{"formula": "amorphous oxide of In and Zn in the atomic ratio 1:2", "case": "Zn atom (bonded to 4 O; 3.90 Å from the defect) at an O vacancy holding two H (charge 0; as two H on metals; the missing O was bonded to 4 In; nearest metals In at 2.3 Å, In at 2.6 Å, In at 2.6 Å, In at 2.8 Å and Zn at 3.0 Å)", "xc": "r2SCAN", "remark": "not checked against measurements; a learned potential made the glass; with the core hole its sign may differ", "ΔEB(Zn 1s, initial state) with respect to the pristine-film Zn average [eV]": 0.12, "ΔEB(Zn 1s, initial state) with respect to the same site in the defect-free cell [eV]": 0.01}
{"formula": "single chlorine atom substituted into the copper lattice 5.4 Å beneath the (100) face", "xc": "r2SCAN+rVV10 on rescaled rev-vdW-DF2 geometries", "remark": "the same calculation in rev-vdW-DF2 missed its lab check on pure metals", "Cl-for-Cu substitutional energy with μ(Cl) = E(HCl, gas) − ½E(H2, gas) and μ(Cu) = E(solid Cu) per atom [eV]": 2.38}
{"formula": "Si2Cl6 adsorbed on Si-terminated ZrSi2(021) (axes c < a < b)", "xc": "detailed balance with unit sticking on rev-vdW-DF2", "remark": "this method missed its lab check on binding energies", "log₁₀ of the desorption rate coefficient in s⁻¹ at 200 °C": 12.1, "log₁₀ of the desorption rate coefficient in s⁻¹ at 300 °C": 12.9, "log₁₀ of the desorption rate coefficient in s⁻¹ at 400 °C": 13.4}
{"formula": "dried amorphous SiO2, with strained, exposed Si and 1.4 free OH per nm²", "case": "Cl atom (in Cl5Ta; bonded to Ta; Cl-Ta 2.26 Å) of reacted TaCl5 (inserted into a surface Si-O bond), coverage 0.69 per nm²", "xc": "HSE06 ΔSCF on r2SCAN+rVV10 geometries", "remark": "not checked against measurements; one small patch, and a learned potential made the glass; the surface is metastable, as it has a lower form; other products may be lower", "Cl 2p3/2 binding energy shift relative to the average over inequivalent Cl atoms bonded to Ta in gas-phase TaCl5 [eV]": -0.67}